* PtPdSi2 in Pmn21, -2% uniaxial strain along [100]: LDA longest Pd bond length in the first coordination shell 2.883 Å, average transverse strain 0.736 %
* Pt₅PdGe₂Si in Amm2, #38: PBEsol longest Pd bond length in the first coordination shell 2.900 Å
* CoPd2NiGe4 in Pm, -1% biaxial strain in the (001) plane: PBE longest Pd bond length in the first coordination shell 2.944 Å, out-of-plane strain ε⊥ for the (001) orientation 1.068 %
* PdNi3 in Cmmm, -1.2% biaxial strain in the (100) plane: PBEsol longest Pd bond length in the first coordination shell 2.561 Å, out-of-plane strain ε⊥ for the (100) orientation 1.023 %
* PdNi3Ge4 in Pm, -0.75% uniaxial strain along [001]: PBEsol longest Pd bond length in the first coordination shell 2.826 Å, average transverse strain 0.255 %
* Pd₃HgCd₃Sn in Pm, #6, -2% equibiaxial strain in (100): PBE longest Pd bond length in the first coordination shell 3.570 Å, out-of-plane strain ε⊥ for the (100) orientation 2.585 %
* Co₃Pd in Imm2, #44, -2% strain applied along the [100] axis: PBEsol longest Pd bond length in the first coordination shell 2.568 Å, average transverse strain 0.575 %
* PtPdNi₂ in C2/m, #12, -2% strain applied along the [100] axis: PBEsol longest Pd bond length in the first coordination shell 2.683 Å, average transverse strain 0.593 %
* Ti2PtPdSi4 in Pm, at 10 GPa: r2SCAN longest Pd bond length in the first coordination shell 2.682 Å, relative volume variation -5.756 %
* Ba₂Pt₅Pd₅ in Cmmm, #65, -1.5% equibiaxial strain in (001): PBEsol longest Pd bond length in the first coordination shell 2.710 Å, out-of-plane strain ε⊥ for the (001) orientation 1.136 %
* Co₅Pd₃ in Pm, #6, +1% equibiaxial strain in (100): PBEsol longest Pd bond length in the first coordination shell 2.830 Å, out-of-plane strain ε⊥ for the (100) orientation -0.831 %
* PdNiSi₂ in P2₁, #4, -1% equibiaxial strain in (010): PBE longest Pd bond length in the first coordination shell 3.088 Å, out-of-plane strain ε⊥ for the (010) orientation 1.700 %
* ordered Pd₂Ge₀.₅Si₀.₅ in Pmmn, #59, at p = 2 GPa: r2SCAN longest Pd bond length in the first coordination shell 2.889 Å, relative volume variation -1.192 %
* PtPdSe₂S₂ in P2₁, #4, +1.5% strain applied along the [100] axis: rev-vdW-DF2 longest Pd bond length in the first coordination shell 2.485 Å, average transverse strain -0.628 %
* TiPd₄AlI₂ in Imm2, #44, +2.4% equibiaxial strain in (001): PBE+D3(BJ) longest Pd bond length in the first coordination shell 2.876 Å, out-of-plane strain ε⊥ for the (001) orientation -3.170 %
* PtPdAuIn in Pmm2, -1% biaxial strain in the (001) plane: PBE longest Pd bond length in the first coordination shell 3.051 Å, out-of-plane strain ε⊥ for the (001) orientation 1.174 %
* MnP-type PdSi in Pnma, +4.5% biaxial strain in the (010) plane: PBEsol longest Pd bond length in the first coordination shell 2.988 Å, out-of-plane strain ε⊥ for the (010) orientation -7.394 %
* PtPdNi₂Si₄ in Pm, #6, +2% equibiaxial strain in (010): LDA longest Pd bond length in the first coordination shell 2.859 Å, out-of-plane strain ε⊥ for the (010) orientation -2.536 %
* PdNiGeSi in Pm, #6, -2% strain applied along the [100] axis: r2SCAN longest Pd bond length in the first coordination shell 2.986 Å, average transverse strain 0.761 %
* PdNi3Si4 in Pm, -1.2% uniaxial strain along [001]: PBEsol longest Pd bond length in the first coordination shell 2.730 Å, average transverse strain 0.391 %
* MnFePd3Ni3 in Pmm2: PBEsol longest Pd bond length in the first coordination shell 2.657 Å
* CoPtPdZn in Pmm2, #25, -2% equibiaxial strain in (100): PBE longest Pd bond length in the first coordination shell 2.837 Å, out-of-plane strain ε⊥ for the (100) orientation 1.860 %
* PdNi₂ in Immm, #71: PBEsol longest Pd bond length in the first coordination shell 2.605 Å
* Pd₃Zn₃Al₂ in Pmm2, #25, at p = 12 GPa: PBE longest Pd bond length in the first coordination shell 2.789 Å, relative volume variation -7.660 %